Computed values

crystal; space group; measured; theory; result
tetragonal manganese zinc fluoride (Mn3ZnF8); P-42m; -; PET-OMat-S (machine-learned potential); "elastic constant C44 12.25 GPa; Poisson's ratio (Hill average) 0.392; longitudinal speed of sound in a polycrystal 5.108 km/s; transverse speed of sound in a polycrystal 2.152 km/s; elastic Debye temperature 315.2 K"
hexagonal niobium lead sulfide (NbPbS2); P63/mmc; -; LDA; "elastic constant C44 7.21 GPa; Poisson's ratio (Hill average) 0.346"
cubic Rh (elemental rhodium); Fm-3m; C44 184 GPa (single crystal); PBEsol; elastic constant C44 203.4 GPa
NbWAl10; P312; -; MACE-MPA-0 (machine-learned potential); "elastic constant C44 80.02 GPa; Poisson's ratio (Hill average) 0.266; longitudinal speed of sound in a polycrystal 7.121 km/s; transverse speed of sound in a polycrystal 4.022 km/s; elastic Debye temperature 535.1 K"
Mg2SSe; R-3m; -; MACE-MPA-0 (machine-learned potential); "elastic constant C44 44.47 GPa; Poisson's ratio (Hill average) 0.230; longitudinal speed of sound in a polycrystal 6.116 km/s; transverse speed of sound in a polycrystal 3.621 km/s; elastic Debye temperature 445.7 K"
BaSr2Zr3O9; P4/mmm; -; rigid-ion Morse (force field); "elastic constant C44 74.28 GPa; Poisson's ratio (Hill average) 0.264; longitudinal speed of sound in a polycrystal 7.535 km/s; transverse speed of sound in a polycrystal 4.267 km/s; elastic Debye temperature 579.1 K"
rhombohedral Zn2SnSiO6; R3; -; rigid-ion Morse (force field); "elastic constant C44 41.56 GPa; Poisson's ratio (Hill average) 0.313; longitudinal speed of sound in a polycrystal 6.382 km/s; transverse speed of sound in a polycrystal 3.327 km/s; elastic Debye temperature 512.3 K"
hexagonal silver bismuth antimonide (Ag4Bi3Sb); P-6m2; -; MACE-MPA-0 (machine-learned potential); "elastic constant C44 22.12 GPa; Poisson's ratio (Hill average) 0.404"
cubic Ru (elemental ruthenium); Fm-3m; "Ru (A3, P63/mmc): Debye temperature 580 K; Ru (hcp, P63/mmc): Poisson's ratio 0.25 (298 K, annealed), longitudinal speed of sound 6530 m/s (293 K), transverse speed of sound 3740 m/s"; PBEsol; "elastic constant C44 270.9 GPa; Poisson's ratio (Hill average) 0.253; longitudinal speed of sound in a polycrystal 7.045 km/s; transverse speed of sound in a polycrystal 4.051 km/s; elastic Debye temperature 563.3 K"
hexagonal cadmium(II) telluride; -; "CdTe (F-43m): Poisson's ratio 0.4, Debye temperature 160.8 K (from elastic constants, limit T to 0 K); CdTe (zincblende, F-43m): longitudinal speed of sound 3.35 km/s, transverse speed of sound 1.7 km/s (300 K)"; PBE; "elastic constant C44 10.85 GPa; Poisson's ratio (Hill average) 0.339; longitudinal speed of sound in a polycrystal 3.108 km/s; transverse speed of sound in a polycrystal 1.535 km/s; elastic Debye temperature 154.5 K"
cubic sodium silver iodide (NaAg3I4); P-43m; -; PBEsol; elastic constant C44 5.01 GPa
rhombohedral Li-Rh-Zn-Pb compound Li4Rh2ZnPb; R3m; -; MACE-MPA-0 (machine-learned potential); "elastic constant C44 18.37 GPa; Poisson's ratio (Hill average) 0.340; longitudinal speed of sound in a polycrystal 3.753 km/s; transverse speed of sound in a polycrystal 1.849 km/s; elastic Debye temperature 249.8 K"